First-principles data

dissociation of C$_{2}$F$_{5}$Br into CF$_{3}$CFBr and F in the gas phase, parent molecule: bromopentafluoroethane | B2GP-PLYP-D3(BJ)//ωB97X-D3(BJ) (remark: not checked against measurements) | bond cleavage energy at 0 K: 4.83 eV
the gas-phase dissociation AsF → As + F | ωB97M-V//ωB97X-D3(BJ) (remark: not checked against measurements) | bond cleavage energy at 0 K: 4.23 eV
the gas-phase dissociation Ta(NMe2) → Ta + NMe2 | B2GP-PLYP-D3(BJ)//ωB97X-D3(BJ) (remark: not checked against measurements; spin-contaminated; an atom's spin-orbit lowering may be too small) | bond cleavage energy at 0 K: 3.61 eV
gas-phase dissociation Zr(CH2tBu)Cl3 → ZrCl3 + CH2tBu | ωB97M-V//ωB97X-D3(BJ) (remark: not checked against measurements) | bond cleavage energy at 0 K: 2.90 eV